Simulation summary

1. tetragonal AlInCoRu (space group P4mm, tetragonal): DFT-PBE atomic volume 14.4 Å3/atom
2. cubic AgNi (space group Pm-3m, cubic): rev-vdW-DF2 net spin moment 0.12 μ_B/atom
3. trigonal Y<sub>3</sub>GaN<sub>4</sub> (space group P3m1, trigonal): DFT (LDA) computed energy gap 0.78 eV
4. YCl3, sheet, +0.75% biaxial strain in its plane: PET-OMAD-S (machine-learned potential) strain energy per atom 0.444 meV per atom, avg. in-plane σ<sub>2D</sub> (tension > 0) 0.183 N/m